## monoclinic Hf2N2O(010) surface (space group P21/m), 3.4 Å slab
LDA results
EA: 3.15 eV

## tetragonal Pt2Ni3Al5(101) surface (space group P4/mmm), 8.7 Å slab
r²SCAN results
E_vac − E_F: 4.25 eV

## hexagonal CaMg3Cu3(0001) surface (space group P63/m), 6.3 Å slab
HSE results
E_vac − E_F: 3.60 eV

## Nb3W3Mo2 (space group Immm)
PET-OMat-S (machine-learned potential) results
softest optical mode frequency at q = 0 (negative if unstable): 121.6 cm^-1

## monoclinic Nb2RuSi2 (space group C2/m)
r²SCAN results
lattice constant a: 8.610 Å
lattice constant b: 8.610 Å
unit cell dimension c: 4.082 Å

## rhombohedral TlSbO3 (space group R-3), chlorine substitutional on oxygen (ClO), 1 out of 18
TASK results
net spin magnetisation per cell: 0.998 μ_B
largest on-site spin moment: 0.297 μ_B

## trigonal Nb2Ru(10-10) surface (space group P-3m1), 11.7 Å slab
HSE results
E_vac − E_F: 3.80 eV

## tetragonal Ti2CrSi2 (space group P4/mbm)
SevenNet-0 (machine-learned potential) results
mean atomic volume: 14.2 A^3/atom

## monoclinic CaY3Bi4(110) surface (space group P2/c), 11.2 Å slab
r²SCAN results
⟨d_NN⟩: 3.091 Å
film thickness measured between the outermost atomic centers: 10.24 Å
minimum atomic pair distance r_min: 3.004 Å

## tetragonal Ga2S2Se (space group I41md), aluminum substitutional on gallium (AlGa), 1 out of 12
LDA results
remark: doubtful: it includes the strain energy of another functional's geometry
substitution energy: -0.91 eV

## Cd2Zn3STe4 (space group R3m)
HSE results
theoretical minimum direct band gap: 1.051 eV

## hexagonal MnNi3(0001) surface (space group P63/mmc), 8.1 Å slab
rev-vdW-DF2 results
E_vac − E_F: 5.01 eV